First-principles data

| Compound | Symmetry | Method | Calculated band-gap energy [eV] |
|---|---|---|---|
| TaTi₈AlCa₁₀Si₁₀O₅₀ | P-1 | DFT-r2SCAN | 3.33 |